| Crystal | Symmetry | Case | Functional | Remark | Result | observed |
|---|---|---|---|---|---|---|
| CrTiTe4 | C2/m | - | r2SCAN+rVV10 | the magnetic order is undecided | maximum local magnetic moment 2.96 Bohr magnetons; μ_0M_s 0.19 T; magnitude of the spin polarisation P at the Fermi energy 34 %; lowest energy among non-FM spin configurations, referenced to FM 1 meV per magnetic atom | - |
| LiAl31 | Pm-3m | - | r2SCAN meta-GGA | - | ΔHf -0.01 eV/atom | - |
| MgSc2Te4 | Fd-3m | (100) surface | r2SCAN+rVV10 | may be polar | E_surf 0.62 J/m^2 | - |
| CrSI | Pmmn | - | r2SCAN+rVV10 | the magnetic order is undecided | net spin moment 1.00 μB/atom | - |
| MnCuAl2 | P4/mmm | - | r2SCAN meta-GGA | - | volume 13.3 Å^3/atom | - |
| scheelite-type SrMoO4 | - | - | r2SCAN meta-GGA | - | ΔHf -2.78 eV/atom | formation enthalpy -371.3 kcal/mol (298 K) |
| In2SnTe | I-42d | - | r2SCAN+rVV10 | - | ΔHf -0.20 eV/atom | - |
| SmBiS3 | Pnma | (100) surface | r2SCAN+rVV10 | - | E_surf 0.48 J/m^2 | - |